Calculated properties

| Formula | System | Method | Remark | ²⁹Si isotropic hyperfine coupling constant [MHz] | Axial component b of the ²⁹Si hyperfine tensor (A∥ = a + 2b) [MHz] |
|---|---|---|---|---|---|
| 4H-SiC | Si-site vanadium adjacent to a C-on-Si antisite defect, 4H polytype, charge -1, spin 1, on the quasi-cubic site of Si and the quasi-cubic site of Si, about C1 symmetry, nucleus: Si with 4 C at 1.85 to 1.90 Å, 3.03 Å from the atom with the most spin | hybrid DFT (HSE06) | the isotropic part lacks core polarization | -16.7 | -0.84 |